Simulation summary

Pd12AgSn3 [#123], Bi incorporated on the Sn sublattice (site 1 of 2), 1 in 6 by PET-OMat-S (machine-learned potential) → substitution energy E_sub 1.00 eV
V5As3 [C2/c], Ge substituting for As (next to 2 As and 8 V), 1 in 12 by GGA-PBEsol → substitution energy E_sub -0.23 eV
KCd2Zn2As3 [#166], Se incorporated on the As sublattice (4-fold site), 1 in 12 by HSE (remark: doubtful) → substitution energy E_sub 0.08 eV
Ba3ScSn2O9 [P-3m1], S substituting for O (next to 2 Sn), 1 in 18 by r²SCAN → substitution energy E_sub 3.05 eV
alpha-germanium telluride [#160], Nb incorporated on the Ge sublattice, 1 in 27 by r²SCAN → substitution energy E_sub 0.34 eV
Pd2Si (palladium silicide) [#157], Cu incorporated on the Pd sublattice (4-fold site), 1 in 18 by GGA-PBEsol → substitution energy E_sub 0.87 eV
6R-TaS2 [R3m], C substituting for S (site 3 of 4), 1 in 16 by r²SCAN+D3(BJ)+SOC (remark: doubtful: it includes the strain energy of another functional's geometry) → substitution energy E_sub 3.34 eV
MgZnO2 [#21], In incorporated on the Zn sublattice (site 2 of 2), 1 in 12 by r²SCAN → substitution energy E_sub 1.34 eV